## AlVTi in I4mm, no spin
DFT-r2SCAN results
E_f: -0.19 eV/atom

## Zr2CSb in P63/mmc
DFT-r2SCAN results
spectral bandwidth of optical hyperbolicity: 0.00 eV
chroma: 8
lightness L*: 76
a* value: 6
b* component in CIE L*a*b* color space: 5
minimum plasma energy over polarizations: 4.20 eV

## ReTa2Te2 in I4/mmm
r²SCAN+rVV10 results
volume per atom: 21.8 A^3/atom

## GaAuS3 in Pmma
a calculation of effective masses (r²SCAN on HSE06+D3's structure, without spin-orbit coupling) results
⟨m_h*⟩: 0.89 m₀
electron density-of-states effective mass: 0.43 m₀
minimum directional electron effective mass: 0.26 m₀
heaviest principal electron mass: 0.36 m₀
energy separation to the next conduction band at the CBM: 0.88 eV
hole density-of-states effective mass: 1.27 m₀

## HfCuTlSe3 in Cmcm
r²SCAN+rVV10 results
mass density: 8.15 g cm⁻³
decomposition energy (negative if stable): -14 meV per atom
energy of cohesion: 4.54 eV/atom

## lithium trifluoroberyllate in Cc
DFT-r2SCAN results
ε_∞: 1.72

## PbCa6SBr6Cl6 in R-3
DFT-r2SCAN results
E_f: -2.31 eV/atom

## HgSi2O4 in Imma
PBE, averaged at 300 K results
⟨m_h*⟩: 1.80 m₀

## rutile-type ZrO2 in P42/mnm, temperature: 600
Boltzmann equation in r²SCAN results
Tr(κ_L)/3 (r2SCAN, T = 600 K): 8.5 W m⁻¹ K⁻¹
lattice thermal conductivity along the least conductive direction at 600 K (BTE, r2SCAN): 7.40 W m⁻¹ K⁻¹
highest-to-lowest directional ratio of lattice thermal conductivity κ_l at 600 K obtained by solving the BTE with r2SCAN force constants: 1.46
average frequency-normalised phonon linewidth at 600 K (Boltzmann transport, r2SCAN): 4.8 %
wave-like tunneling fraction of the lattice thermal conductivity at 600 K from the Boltzmann transport equation with r2SCAN: 6 %

## XeIBr in P21/c
r²SCAN+rVV10 results
E_f: -0.08 eV/atom

## cubic BiAuCa
DFT-r2SCAN results
mass density: 8.99 g cm⁻³
decomposition energy (negative if stable): -118 meV per atom
energy of cohesion: 3.41 eV/atom
density of states at the Fermi level: 0.09 per eV per atom

## ScHgCsI6 in F-43m
r²SCAN+rVV10, averaged at 300 K results
⟨m_h*⟩: 1.21 m₀

## Zn2Li2SiTe5 in C2
DFT-r2SCAN results
electron density-of-states effective mass: 2.35 m₀
minimum directional electron effective mass: 0.91 m₀
heaviest principal electron mass: 1.87 m₀
energy separation to the next conduction band at the CBM: 0.91 eV
hole density-of-states effective mass: 0.87 m₀
hole effective mass in the lightest direction: 0.30 m₀

## ZrGeSi in Cmcm
DFT-r2SCAN results
E_f: -0.65 eV/atom

## ZrSF2 in C2/m
the Bethe-Salpeter equation (on r²SCAN's bands) results
BSE-calculated electron–hole binding energy of the lowest-lying spin-singlet exciton: 0.879 eV
energy offset ΔE of the lowest optically bright exciton from the lowest singlet state: 59 meV
E(first non-dark singlet) − E(S_1): 59 meV
total oscillator strength density of the lowest-lying bright exciton: 0.60 per nm³
first bright exciton's oscillator strength in its most strongly absorbed polarisation: 1.8 per nm³
singlet–triplet exchange splitting of the lowest exciton: 91.9 meV

## LiSrAuSnP in P3m1
DFT-r2SCAN results
mass density: 5.97 g cm⁻³
decomposition energy (negative if stable): 235 meV per atom
energy of cohesion: 3.26 eV/atom
density of states at the Fermi level: 0.52 per eV per atom